{"compound": "clean AlN(10-10) slab", "system": "band of the antisymmetric C-H stretch of CH3 bonded to N (the highest in wavenumber of 3 such; one mode per cell) at the reacting site after the step Hf(NMe2)4 → Hf(NMe2)3* + NMe2*, A_cell = 0.9 nm²", "method": "PBEsol", "remark": "not checked against measurements; the product may have lower forms", "infrared intensity (per cell, field normal to the surface) [km/mol]": 0.0}
{"compound": "AlN with dual cation substitution by Sr (12.5%) and Ge (12.5%) in the layered-hexagonal (h-BN-type) phase, layers held planar", "system": "stress-free, Al36Sr6Ge6N48 SQS supercell, one configuration", "method": "r2SCAN+rVV10", "mean Bader charge of Al [e]": 2.50, "mean Bader charge of Ge [e]": 2.06, "mean Bader charge of Sr [e]": 1.38, "mean Bader charge of N [e]": -2.31}
{"compound": "(OH + H)/Ge(100)-(2×1) (one pair per dimer, all OH on one side of the row)", "system": "N atom (in C8H24N4Ta; bonded to 2 C and Ta; one of 4 alike) of the adsorbed product of the step O-H* + Ta(NMe2)5 → O-Ta(NMe2)4* + HNMe2, adsorption density 0.78 nm⁻²", "method": "HSE06 ΔSCF on r2SCAN+rVV10 geometries", "remark": "not checked against measurements; the product may have lower forms", "core-level N 1s binding-energy shift (relative to N bonded to 2 C and Ta in gaseous Ta(NMe2)5, a mean over 5 such atoms) [eV]": -0.38}
{"compound": "Ge–H bond oxidation in GeH(GeH3)(OH)-H (Ge cluster model) by aqueous HO2⁻", "system": "+3 explicit H2O, 1 M etchant, 1-step oxidation, alternative to the lowest route found", "method": "LC-ωPBE-D3(BJ)/SMD//B3LYP-D4", "remark": "this method missed its lab check; ωB97M-V's barriers for Ge and SiGe are far above those from measured etch rates", "Gibbs energy barrier at 25 °C (largest rise from the reactants or any minimum reached first) [kJ/mol]": 139.8}
{"compound": "gaseous C2F3", "system": "name: trifluorovinyl radical", "method": "G0W0@ωB97X-D3(BJ)//ωB97X-D3(BJ)", "remark": "not checked against measurements", "binding energy of occupied level 7 (counted from the highest, with levels of like energy grouped) [eV]": 17.8, "binding energy of occupied level 8 (counted from the highest, with levels of like energy grouped) [eV]": 18.2, "binding energy of occupied level 9 (counted from the highest, with levels of like energy grouped) [eV]": 18.9, "binding energy of occupied level 10 (counted from the highest, with levels of like energy grouped) [eV]": 20.2, "binding energy of occupied level 11 (counted from the highest, with levels of like energy grouped) [eV]": 20.7, "binding energy of occupied level 12 (counted from the highest, with levels of like energy grouped) [eV]": 22.1}
{"compound": "indium zinc oxide (amorphous, 2 In per 1 Zn)", "system": "In atom (bonded to 5 O; 3.96 Å from the defect) at interstitial H (charge -1; as H on metal; nearest metals Zn at 1.6 Å, Zn at 2.4 Å, In at 2.7 Å, In at 3.3 Å and In at 3.4 Å)", "method": "LAK on r2SCAN geometries", "remark": "such values missed their lab check, which had only other elements; a learned potential made the glass; usually not the lowest form at this charge", "quadrupole coupling C_Q of ¹¹⁵In [MHz]": -227}
{"compound": "reaction Al(CH3CH(CH2)CH3)3Cl* → Al(CH3CH(CH2)CH3)2Cl* + CH3CH(CH2)CH3* on Al/Cu-terminated θ-CuAl2(101)", "method": "rev-vdW-DF2", "Al-C distance in the transition state (breaking bond) [Å]": 2.25, "magnitude of the transition state's imaginary frequency (rigid slab) [cm-1]": 250, "net Bader charge on the adsorbate in the transition state [e]": -0.91, "zero-point correction to the forward barrier [eV]": 0.01}
{"compound": "TiB2", "space_group": "P6/mmm", "system": "Ge on Ti's site, rich limits set by the pure elements or spontaneous vacancies, ignoring other compounds", "method": "r2SCAN", "remark": "not checked against measurements; may not be converged with the cell's size", "solution energy (Ti-rich, Ge from bulk Ge) [eV]": 7.58, "solution energy (B-rich, Ge from bulk Ge) [eV]": 4.22}
{"compound": "step HCHO* → HCO* + H* on DMBD-precovered Ru(0001) (1.3 DMBD/nm²)", "system": "1.59 nm² cell, dmbd: 2,3-dimethylbutadiene", "method": "harmonic transition-state theory on optB88-vdW//rev-vdW-DF2", "remark": "the same calculation in rev-vdW-DF2 missed its lab check on clean surfaces' barriers; any barrier to entering the layer is left out", "log10 of the reaction probability per collision from the gas (300 °C, if the layer doesn't block it)": 0.0}
{"compound": "Pca2₁ HfO2 with an uncompensated oxygen-vacancy concentration of 1.56% of the O sublattice", "system": "epitaxially constrained to the polar phase's 0% biaxially strained (001) plane, in its own most stable orientation, Hf32O63 cell", "method": "r2SCAN", "remark": "not checked against measurements", "energy relative to the polar Pca21 film [meV per formula unit]": 0.0}
{"compound": "aqueous Si-F bond hydrolysis in the halogen-etched Si model cluster Si(SiH3)3-F", "system": "neat H₂O, associative path, 4 added explicit H₂O", "method": "PBE0-D3(BJ)/SMD//B3LYP-D4", "remark": "this method missed its lab check; in ωB97M-V/SMD it lies below a neighboring minimum, so is no barrier from that side", "Gibbs energy of the second transition state relative to the separated reactants (H transfer, 25 °C) [kJ/mol]": 66.9, "Gibbs energy of the third transition state relative to the separated reactants (Si-F breaks and 3 H transfers, 25 °C) [kJ/mol]": 72.6}
{"compound": "glassy Ga2O3", "system": "O atom (bonded to 3 Ga; 2.46 Å from the defect) at an O vacancy holding one H (charge -1; as H on metal; the missing O was bonded to 3 Ga; nearest metals Ga at 1.4 Å, Ga at 1.7 Å, Ga at 2.1 Å, Ga at 3.1 Å and Ga at 3.5 Å)", "method": "LAK on r2SCAN geometries", "remark": "such values missed their lab check; a learned potential made the glass; metals trap two of the electrons", "quadrupole coupling C_Q of ¹⁷O [MHz]": 4.54}
{"compound": "monoclinic HfO2", "space_group": "P21/c", "system": "Sn on Hf's site next to Sr on Hf's site, charge -1, spin 1/2, about C1 symmetry, nucleus: O with 3 Hf at 2.05 to 2.12 Å, 2.71 Å from the atom with the most spin", "method": "PBEsol on HSE06 geometries", "remark": "this charge is never the stable one", "isotropic ¹⁷O hyperfine coupling a [MHz]": -3.49, "axial ¹⁷O hyperfine coupling b (A∥ = a + 2b) [MHz]": -5.32, "quadrupole coupling eQVzz/h of ¹⁷O [MHz]": -0.47, "net spin on the atom (in its Voronoi cell) [electrons]": 0.033}
{"compound": "surface reaction Al(CH3)3F(ads) + WF5(ads) → Al(CH3)2F(ads) + W(CH3)F5(ads) on W(110)", "method": "harmonic transition-state theory on RPBE//rev-vdW-DF2", "remark": "a pose with a barely broken bond is lower; a lower path, on which other bonds change too, may exist; the path's real top is probably higher; a lower minimum lies just before the saddle; only an estimate, as no saddle converged; further bonds break past the saddle", "log10 of the forward rate constant in s⁻¹ (200 °C, per site at unit coverages)": 1.2, "log10 of the forward rate constant in s⁻¹ (300 °C, per site at unit coverages)": 3.2, "log10 of the forward rate constant in s⁻¹ (400 °C, per site at unit coverages)": 4.7}
{"compound": "clean C54-TiSi2(001)", "system": "Cl atom (bonded to Ti of the surface; one of 2 alike) of reacted MoOCl4 (split into Cl2Mo (on Si and Ti), O (on Si and Ti) and 2 × Cl (on Ti)), adsorption density 0.64 nm⁻²", "method": "r2SCAN+rVV10", "remark": "the thin slab distorts; the surface is metastable, as it has a lower form; other products may be lower", "bond length Cl-Ti (to the surface) [Å]": 2.26, "height above the adsorbate-free surface's top heavy atom [Å]": 2.4}
{"compound": "GeO2 with an amorphous structure", "system": "one H2 molecule, most favorable site in one cell, center to nearest glass atom 3.01 Å before insertion, shortest contact after insertion 2.75 Å for H–O", "method": "PBE0-D3(BJ) on r2SCAN+rVV10 geometries", "remark": "not checked against measurements; a learned potential made the glass", "solution energy (from the free gas, negative if bound) [eV]": -0.17}
{"compound": "normal Si-Si bond near the SiO2/Si0.5Ge0.5(001) interface (relaxed Si0.5Ge0.5)", "system": "0.7 Å into the Si0.5Ge0.5 from interface 2, at a site bonded to 1 Ge + 1 O + 2 Si", "method": "r2SCAN", "remark": "one site in one model; shallow levels aren't counted", "stable charge across the gap of Si0.5Ge0.5 [e]": 0.00}
{"compound": "amorphous indium gallium zinc oxide with an atomic ratio of In:Ga:Zn = 1:1:4", "system": "O atom (neighbours Ga at 1.85 Å (which has 4 O), Zn at 1.94 Å (4 O), In at 2.05 Å (2 O); 3.57 Å from the defect) at an O vacancy holding one H (charge 0; as H on metal; the missing O was bonded to 1 In and 2 Zn; nearest metals Zn at 1.8 Å, Zn at 1.9 Å, In at 2.5 Å, Zn at 2.8 Å and In at 3.0 Å)", "method": "LAK on r2SCAN geometries", "remark": "not checked against measurements; a learned potential made the glass; this form is never the stable one in HSE06", "isotropic ¹⁷O hyperfine coupling [MHz]": -45.8, "principal ¹⁷O hyperfine value (smallest in size) [MHz]": -27.6, "principal ¹⁷O hyperfine value (middle in size) [MHz]": -27.8, "principal ¹⁷O hyperfine value (largest in size) [MHz]": -82.1}
{"compound": "Ca+Mo co-substituted HfO2 with the tetragonal P42/nmc structure (cation-site fractions: 3.12% Ca, 3.12% Mo)", "system": "stress-free, Hf30CaMoO64 SQS supercell, one configuration", "method": "r2SCAN+rVV10", "effective coordination number of O": 3.2, "mean bond length of O [Å]": 2.115}
{"compound": "a 6-atom Sb cluster on bare Si(100), with buckled dimers (p(2×2))", "system": "lowest form found, unreacted with the surface", "method": "r2SCAN+rVV10", "remark": "this method missed its lab check", "binding energy per atom against free atoms (positive if bound) [eV]": 3.56, "energy to split into adsorbed clusters of 4 and 2 atoms [eV]": -0.33, "energy to split into adsorbed clusters of 3 and 3 atoms [eV]": 1.46}
{"compound": "(101) surface of α-cristobalite SiO2 with 4.9 Q³ silanols/nm²", "system": "loss peak (mostly the O-H stretch of weakly hydrogen-bonded OH bonded to Si; the higher in wavenumber of 2 such) in the infrared difference spectrum (after less before, reacting groups only, field normal to the surface, 20 cm-1 line width) of the step O-HfCl3* + glycol → O-HfCl2(OCH2CH2OH)* + HCl (earlier: HfCl4 binds at O-H and loses Cl as HCl), A_cell = 1.6 nm²", "method": "r2SCAN+rVV10", "remark": "such values missed their lab check in r2SCAN+rVV10; the product may have lower forms", "harmonic wavenumber [cm-1]": 3779}
{"compound": "β-Si3N4(10-10) with 4.5 NH2 and 4.5 NH per nm²", "system": "etch step (*N)3Si(NH2) + HF(g) + H2O(g) → (*N)3SiF + H2O(g) + NH3(g) (HF replacing NH2, with H2O as the proton's relay), 1.32 nm² cell", "method": "HSE06-D3(BJ)//r2SCAN+rVV10", "remark": "not checked against measurements; a proton is already shared or passed in the adsorbed state", "co-adsorption energy of both molecules before reaction (negative if bound) [eV]": -1.70}
{"compound": "Ta2O5 with an amorphous structure", "system": "reaction Ta-O + CH3OH → Ta-OCH3 + H-O of one molecule with one Ta-O bond, encounter complex before reaction at one typical 1.84 Å bond, first shell of attacked Ta: 6 O, of departing O: 2 Ta, angle at O 145°", "method": "r2SCAN+rVV10", "remark": "a learned potential made the glass; other bonds change too", "Bader charge of the attacked Ta [e]": 2.95, "Bader charge of the leaving O [e]": -1.14, "Bader charge of the molecule's O [e]": -1.22, "Bader charge of the transferred H [e]": 0.68}
{"compound": "Co thermal ALD on Co(0001) with Co(acac)2 as precursor, O2 as first co-reactant and NH3 as second co-reactant", "system": "doses: 10 Pa for 2 s then 100 Pa for 10 s then 100 Pa for 10 s, with 5 s purges, acac: acetylacetonate", "method": "a mean-field microkinetic model on RPBE//rev-vdW-DF2 (worse than guessing on published processes)", "remark": "this model missed its lab check; the model has no sink for the precursor's carbon, so any that stays limits growth; saturation is unsure, as dense layers rebuild the surface; no growth of Co, with solid Co3O4 favoured; that may be false, as this functional puts deposition too far uphill", "net Co growth per cycle (100 °C) [atoms/nm²]": 0.00, "net Co growth per cycle (200 °C) [atoms/nm²]": 0.00, "net Co growth per cycle (300 °C) [atoms/nm²]": 0.00, "net Co growth per cycle (400 °C) [atoms/nm²]": 0.00}